When Gd2TcGa6 (Fm-3m) is calculated with DFT (r2SCAN), the interband contribution to ε_2 at 0.5 eV is 31, the interband contribution to ε_2 at 0.75 eV is 30, the interband contribution to ε_2 at 1 eV is 21, the interband contribution to ε_2 at 1.25 eV is 15, the interband contribution to ε_2 at 1.5 eV is 15 and the interband contribution to ε_2 at 2 eV is 18.
We ran r²SCAN+U+rVV10 on Tl6CoCl8 (R-3m) and found that its 300 K effective density of valence-band states N_V is 1.6e+19 per cm³, its separation of the two highest valence bands in the VBM spin channel is 0.00 eV and its energy distance to the opposite-spin VBM is 0.11 eV.
When MoBe22 (Fd-3m) is calculated with DFT (r2SCAN), the atomic volume is 8.4 Å^3/atom.
We ran DFT (r2SCAN) on Rh5Ir6Cu (Immm) and found that its ΔE_f is 0.03 eV atom⁻¹.